a-InZnO (In:Zn = 2:1), In atom (bonded to 6 O; 2.85 Å from the defect) at interstitial H (charge +1; as a hydroxyl; nearest metals Zn at 2.7 Å, In at 2.7 Å, In at 2.9 Å, Zn at 3.0 Å and In at 3.2 Å) / r2SCAN meta-GGA (remark: not checked against measurements; a learned potential made the glass; without the cell's charged background, about 0.2 eV higher per unit of positive charge; with the core hole its sign may differ) / initial-state In 1s binding-energy shift (relative to its element's mean in the defect-free film): -0.12 eV / initial-state In 1s binding-energy shift (relative to the same atom without the defect): -0.08 eV
amorphous In-Ga-Zn-O (In:Ga:Zn = 2:1:1), In atom (with a share of the trapped electrons; neighbours O at 2.17 and 2.23 Å; nearest metal Ga at 3.01 Å; 3.64 Å from the defect) at an O vacancy holding one H (charge -1; as H on metal; the missing O was bonded to 1 In and 2 Ga; nearest metals Ga at 1.8 Å, In at 2.1 Å, Ga at 2.7 Å, In at 3.2 Å and Zn at 3.3 Å) / r2SCAN meta-GGA (remark: not checked against measurements; a learned potential made the glass; it may ionize in a larger cell; metals trap two of the electrons, and in HSE06 such forms are almost never as stable as charge +1; includes a lasting rearrangement of the glass; without the cell's charged background, about 0.2 eV higher per unit of positive charge; with the core hole its sign may differ) / initial-state In 1s binding-energy shift (relative to its element's mean in the defect-free film): 0.22 eV / initial-state In 1s binding-energy shift (relative to the same atom without the defect): -0.09 eV
amorphous In-Ga-Zn-O (In:Ga:Zn = 2:3:1), In atom (bonded to 5 O; 3.79 Å from the defect) at an O vacancy (charge 0; the missing O was bonded to 1 In and 2 Ga; nearest metals Ga at 1.4 Å, Ga at 1.7 Å, In at 2.3 Å, Ga at 3.5 Å and Zn at 3.6 Å) / r2SCAN meta-GGA (remark: not checked against measurements; a learned potential made the glass; with the core hole its sign may differ) / initial-state In 1s binding-energy shift (relative to its element's mean in the defect-free film): -0.02 eV / initial-state In 1s binding-energy shift (relative to the same atom without the defect): -0.04 eV
glassy InGaZnO₄, In atom (bonded to 5 O; 2.97 Å from the defect) at interstitial H (charge -1; as a hydroxyl; nearest metals Zn at 2.6 Å, Ga at 2.7 Å, In at 2.7 Å, Zn at 2.8 Å and Ga at 2.8 Å) / r2SCAN meta-GGA (remark: not checked against measurements; a learned potential made the glass; metals trap two of the electrons, and in HSE06 such forms are almost never as stable as charge +1; without the cell's charged background, about 0.2 eV higher per unit of positive charge; with the core hole its sign may differ) / initial-state In 1s binding-energy shift (relative to its element's mean in the defect-free film): 0.01 eV / initial-state In 1s binding-energy shift (relative to the same atom without the defect): -0.34 eV
glassy In₂O₃, In atom (bonded to 5 O; 3.12 Å from the defect) at interstitial H (charge -1; as H on metal; nearest metals In at 1.8 Å, In at 2.0 Å, In at 3.1 Å, In at 3.4 Å and In at 3.4 Å) / r2SCAN meta-GGA (remark: not checked against measurements; a learned potential made the glass; usually not the lowest form at this charge; includes a lasting rearrangement of the glass; without the cell's charged background, about 0.2 eV higher per unit of positive charge; with the core hole its sign may differ) / initial-state In 1s binding-energy shift (relative to its element's mean in the defect-free film): 0.02 eV / initial-state In 1s binding-energy shift (relative to the same atom without the defect): -0.11 eV
amorphous In-Ga-Zn oxide (In:Ga:Zn = 5:1:6), In atom (bonded to 4 O; 3.77 Å from the defect) at interstitial H (charge +1; as a hydroxyl; nearest metals In at 2.5 Å, In at 2.7 Å, In at 2.7 Å, Zn at 2.8 Å and Zn at 3.0 Å) / r2SCAN meta-GGA (remark: not checked against measurements; a learned potential made the glass; without the cell's charged background, about 0.2 eV higher per unit of positive charge; with the core hole its sign may differ) / initial-state In 1s binding-energy shift (relative to its element's mean in the defect-free film): -0.08 eV / initial-state In 1s binding-energy shift (relative to the same atom without the defect): -0.11 eV
a-InZnO (In:Zn = 1:1), In atom (bonded to 6 O; 3.33 Å from the defect) at interstitial H (charge -1; as a hydroxyl; nearest metals Zn at 2.7 Å, In at 2.7 Å, In at 2.8 Å, Zn at 2.8 Å and In at 3.0 Å) / r2SCAN meta-GGA (remark: not checked against measurements; a learned potential made the glass; it may ionize in a larger cell; metals trap two of the electrons, and in HSE06 such forms are almost never as stable as charge +1; includes a lasting rearrangement of the glass; without the cell's charged background, about 0.2 eV higher per unit of positive charge; with the core hole its sign may differ) / initial-state In 1s binding-energy shift (relative to its element's mean in the defect-free film): -0.08 eV / initial-state In 1s binding-energy shift (relative to the same atom without the defect): 0.13 eV
amorphous In-Ga-Zn-O (In:Ga:Zn = 10:1:1), In atom (bonded to 6 O; 3.26 Å from the defect) at interstitial H (charge -1; as H on metal; nearest metals Zn at 1.8 Å, In at 2.0 Å, In at 2.1 Å, Zn at 3.2 Å and In at 3.3 Å) / r2SCAN meta-GGA (remark: not checked against measurements; a learned potential made the glass; usually not the lowest form at this charge; without the cell's charged background, about 0.2 eV higher per unit of positive charge; with the core hole its sign may differ) / initial-state In 1s binding-energy shift (relative to its element's mean in the defect-free film): -0.26 eV / initial-state In 1s binding-energy shift (relative to the same atom without the defect): -0.08 eV